Computed values

PBEsol ΔSCF on r²SCAN+rVV10 geometries predicts that a surface Al atom (bonded to F and 4 O, and to N of the adsorbate; 1.7 Å below the adsorbate-free surface's top heavy atom) beside intact adsorbed N2H4 on amorphous Al2O3 with 7.2 F per nm² (coverage 0.90 per nm²) (remark: its lab check passed, but had no case like this; one small patch, and a learned potential made the glass; the surface is metastable, as it has a lower form) has a core-level Al 2p3/2 binding-energy shift (relative to the substrate's own line) of 0.45 eV.
HSE06 ΔSCF on r²SCAN+rVV10 geometries gives an Al atom (in C2H6Al; bonded to 2 C, and to Ge of the surface) of reacted AlMe3 (split into C2H6Al (on Ge) and CH3 (on Si)) on dimerized (100) surface of Si0.5Ge0.5 with (2×1) periodicity and one hydrogen atom adsorbed on each dimer atom (0.82 nm⁻² coverage) (remark: not checked against measurements; one random arrangement of the alloy; other products may be lower) a core-level Al 2p3/2 binding-energy shift (relative to Al bonded to 3 C in gaseous AlMe3) of -1.70 eV.
PBEsol ΔSCF on r²SCAN+rVV10 geometries gives an Al atom (in C2H5Al; bonded to C, and to 4 W of the surface) of reacted AlEt3 (split into C2H5Al (on W) and 2 × C2H5 (on W)) on bare W(110) slab (0.88 nm⁻² coverage) (remark: not checked against measurements; other products may be lower) a core-level Al 2p3/2 binding-energy shift (relative to Al bonded to 3 C in gaseous AlEt3, after adding the adsorbate-free surface's work function) of -2.01 eV.
r²SCAN ΔSCF on r²SCAN+rVV10 geometries gives a surface Al atom (bonded to 6 Ni and 2 Al, and to 2 F and N of the adsorbate; 0.4 Å above the adsorbate-free surface's top heavy atom) beside reacted NF3 (split into N (on Al and Ni) and 3 × F (on Al)) on clean NiAl(110) surface (1.08 nm⁻² coverage) (remark: its lab check passed, but had no case like this; other products may be lower) a core-level Al 2p3/2 binding-energy shift (relative to the substrate's own line) of 1.64 eV, an initial-state part of the Al 2p3/2 shift (relative to the substrate's own line) of 1.19 eV and a final-state (screening) part of the Al 2p3/2 shift (relative to the substrate's own line) of 0.45 eV.
r²SCAN ΔSCF on r²SCAN+rVV10 geometries gives a surface Al atom (bonded to 6 Ru and 3 Al, and to Cl of the adsorbate; level with the adsorbate-free surface's top heavy atom; one of 2 alike) beside reacted GeCl4 (split into ClGe (on Ru) and 3 × Cl (on Al and Ru)) on bare RuAl(110) (coverage 1.00 per nm²) (remark: its lab check passed, but had no case like this; other products may be lower) a core-level Al 2p3/2 binding-energy shift (relative to the substrate's own line) of 0.71 eV, an initial-state part of the Al 2p3/2 shift (relative to the substrate's own line) of 0.82 eV and a final-state (screening) part of the Al 2p3/2 shift (relative to the substrate's own line) of -0.11 eV.
HSE06 ΔSCF on r²SCAN+rVV10 geometries predicts that an Al atom (bonded to C and 2 Cl, and to O of the surface) of intact adsorbed AlMeCl2 on amorphous SiO2 surface at a coverage of 4.1 OH per nm² (0.69 nm⁻² coverage) (remark: not checked against measurements; one small patch, and a learned potential made the glass; the surface is metastable, as it has a lower form) has a core-level Al 2p3/2 binding-energy shift (relative to Al bonded to C and 2 Cl in gaseous AlMeCl2) of -1.38 eV.
PBEsol ΔSCF on r²SCAN+rVV10 geometries predicts that an Al atom (bonded to 3 C, and to N of the surface) of intact adsorbed AlMe3 on clean AlN(10-10) surface (1.08 nm⁻² coverage) (remark: not checked against measurements; at best metastable, as a reacted form is lower) has a core-level Al 2p3/2 binding-energy shift (relative to Al bonded to 3 C in gaseous AlMe3) of -1.60 eV.
r²SCAN ΔSCF on r²SCAN+rVV10 geometries gives an Al atom (in C2H6Al; bonded to 2 C, and to Ge of the surface) of reacted AlMe3 (split into C2H6Al (on Ge) and CH3 (on Ge)) on bare Ge(100) slab with p(2×2) dimer buckling (0.78 nm⁻² coverage) (remark: not checked against measurements; other products may be lower) a core-level Al 2p3/2 binding-energy shift (relative to Al bonded to 3 C in gaseous AlMe3) of -1.40 eV, an initial-state part of the Al 2p3/2 shift (relative to Al bonded to 3 C in gaseous AlMe3) of 1.26 eV and a final-state (screening) part of the Al 2p3/2 shift (relative to Al bonded to 3 C in gaseous AlMe3) of -2.66 eV.
PBEsol ΔSCF on r²SCAN+rVV10 geometries predicts that an Al atom (in C4H10Al; bonded to 2 C, and to 4 Mo of the surface) of reacted AlEt3 (split into C4H10Al (on Mo) and C2H5 (on Mo)) on bare Mo(110) (coverage 0.89 per nm²) (remark: not checked against measurements; other products may be lower) has a core-level Al 2p3/2 binding-energy shift (relative to Al bonded to 3 C in gaseous AlEt3, after adding the adsorbate-free surface's work function) of -1.94 eV.
PBEsol ΔSCF on r²SCAN+rVV10 geometries predicts that an Al atom (in C6H19AlN3; bonded to 3 N, and to Si of the surface) of reacted Al(NMe2)3 (turned into C6H19AlN3 (with H from the slab, on Si)) on Si(100)-(2×1):H with H–Si–Si–H dimers (0.85 nm⁻² coverage) (remark: not checked against measurements; other products may be lower) has a core-level Al 2p3/2 binding-energy shift (relative to Al bonded to 3 N in gaseous Al(NMe2)3) of -1.15 eV.
HSE06 ΔSCF on r²SCAN+rVV10 geometries predicts that an Al atom (bonded to 2 C and Cl, and to N of the surface) of intact adsorbed AlMe2Cl on β-Si3N4(0001) with 6.0 NH2 and 6.0 NH per nm² (coverage 0.67 per nm²) (remark: not checked against measurements) has a core-level Al 2p3/2 binding-energy shift (relative to Al bonded to 2 C and Cl in gaseous AlMe2Cl) of -3.47 eV.
PBEsol ΔSCF on r²SCAN+rVV10 geometries gives an Al atom (bonded to 3 Cl, and to N of the surface) of intact adsorbed AlCl3 on clean TiN(100) surface (0.86 nm⁻² coverage) (remark: not checked against measurements) a core-level Al 2p3/2 binding-energy shift (relative to Al bonded to 3 Cl in gaseous AlCl3, after adding the adsorbate-free surface's work function) of -4.41 eV.
HSE06 ΔSCF on r²SCAN+rVV10 geometries gives an Al atom (bonded to F and 2 C) of gaseous fluorodimethylaluminium (AlMe2F) (one molecule in free space) (remark: its lab check passed, but lacked some of these elements) a core-level Al 2p3/2 binding-energy shift (relative to Al bonded to 3 Cl in gaseous AlCl3) of -2.18 eV.
PBEsol ΔSCF on r²SCAN+rVV10 geometries gives an Al atom (bonded to 3 H and N, and to 2 Ni and Si of the surface) of intact adsorbed AlH3(NMe3) on bare NiSi(010), in the setting Pnma, whose b is the shortest axis (coverage 0.89 per nm²) (remark: not checked against measurements; the thin slab distorts; the surface is metastable, as it has a lower form; at best metastable, as a reacted form is lower) a core-level Al 2p3/2 binding-energy shift (relative to Al bonded to 3 H and N in gaseous AlH3(NMe3), after adding the adsorbate-free surface's work function) of 0.04 eV.
RPBE ΔSCF on r²SCAN+rVV10 geometries predicts that an Al atom (bonded to 2 H and N, and to O of the surface) of intact adsorbed AlH3(NMe3) on Ru(0001) surface with a 1/4 ML p(2×2) oxygen adlayer in hcp hollow sites (0.99 nm⁻² coverage) (remark: not checked against measurements; at best metastable, as a reacted form is lower) has a core-level Al 2p3/2 binding-energy shift (relative to Al bonded to 3 H and N in gaseous AlH3(NMe3), after adding the adsorbate-free surface's work function) of -0.46 eV.